First-principles data

We ran transition-state theory on HSE06-D3(BJ)//r²SCAN+rVV10 with a ωB97M-V cluster correction on the reaction N-H* + Pt(MeCp)Me3 → N-Pt(MeCp)Me2* + CH4 (first ligand exchange) on β-Si3N4(0001) with 6.0 NH2 and 6.0 NH per nm² (1.50 nm² cell) (remark: r2SCAN+rVV10 missed its lab check on barriers) and found that its base-10 logarithm of the forward reaction rate constant (s⁻¹) from the adsorbed complex at 100 °C is -18.4, its base-10 logarithm of the forward reaction rate constant (s⁻¹) from the adsorbed complex at 200 °C is -11.8, its base-10 logarithm of the forward reaction rate constant (s⁻¹) from the adsorbed complex at 300 °C is -7.6 and its base-10 logarithm of the forward reaction rate constant (s⁻¹) from the adsorbed complex at 400 °C is -4.6.
We ran transition-state theory on rev-vdW-DF2//r²SCAN+rVV10 on the reaction (O)2Si(SiCl3)Cl* + H2O → (O)2Si(SiCl3)(OH)* + HCl (co-reactant's ligand exchange; following O-H* + Si2Cl6 → O-Si(SiCl3)Cl2* + HCl and then O-H* + O-Si(SiCl3)Cl2* → (O)2Si(SiCl3)Cl* + HCl; the grafted Si is bonded to two O of the surface; SiCl3 = trichlorosilyl) on amorphous SiO2 with 4.1 OH per nm² (1.45 nm² cell) (remark: r2SCAN+rVV10 missed its lab check on barriers; a higher saddle may lie on the way; one patch of a glass that a learned potential made) and found that its base-10 logarithm of the forward reaction rate constant (s⁻¹) from the adsorbed complex at 300 °C is 5.3 and its base-10 logarithm of the forward reaction rate constant (s⁻¹) from the adsorbed complex at 400 °C is 6.1.
When the reaction H2O → OH* + H* (dissociative adsorption) on bare Si(100)-p(2×2) with buckled dimers (1.18 nm² cell) is calculated with transition-state theory on rev-vdW-DF2//r²SCAN+rVV10 (remark: r2SCAN+rVV10 missed its lab check on barriers; the path was followed in a higher electronic state), the base-10 logarithm of the forward reaction rate constant (s⁻¹) from the adsorbed complex at 100 °C is 10.6, the base-10 logarithm of the forward reaction rate constant (s⁻¹) from the adsorbed complex at 200 °C is 11.0, the base-10 logarithm of the forward reaction rate constant (s⁻¹) from the adsorbed complex at 300 °C is 11.2 and the base-10 logarithm of the forward reaction rate constant (s⁻¹) from the adsorbed complex at 400 °C is 11.3.
We ran transition-state theory on rev-vdW-DF2//r²SCAN+rVV10 on the reaction Ge-H* + GaMe3 → Ge-GaMe2* + CH4 (ligand exchange on a hydrogen-ended surface) on H-passivated Ge(100)-(2×1), each dimer atom bonded to one H (1.28 nm² cell) (remark: not checked against measurements) and found that its log10 of the surface reaction rate constant in s⁻¹, starting from the adsorbed state, at 300 °C is 5.5 and its log10 of the surface reaction rate constant in s⁻¹, starting from the adsorbed state, at 400 °C is 6.5.